r2SCAN+U and HSE06 gives manganese tin fluoride (Mn2SnF8) (C2/m) a highest polar LO phonon frequency of 660 cm⁻¹.
r2SCAN+rVV10 and PBEsol+U gives magnesium manganese antimonide (Mg5MnSb4) (P3m1) a highest polar LO phonon frequency of 261 cm⁻¹.
r2SCAN+U and HSE06 gives cubic Ni-I boracite (Ni3B7O13I) a highest polar LO phonon frequency of 1245 cm⁻¹.
r2SCAN+rVV10 and PBEsol gives rubidium gadolinium selenide (RbGdSe2) (R-3m) a highest polar LO phonon frequency of 197 cm⁻¹.
r2SCAN+rVV10 and HSE06 gives Cs2IrOCl5 (Cmcm) a highest polar LO phonon frequency of 822 cm⁻¹.
DFT (r2SCAN) predicts that lithium holmium oxide (LiHoO2) (P2_1/c) has a highest polar LO phonon frequency of 708 cm⁻¹.
r2SCAN+U and HSE06 predicts that barium manganese hafnium oxide (Ba3MnHf2O9) (P-3m1) has a highest polar LO phonon frequency of 797 cm⁻¹.
DFT (r2SCAN) predicts that Na2MgGeO4 (Pc) has a highest polar LO phonon frequency of 816 cm⁻¹.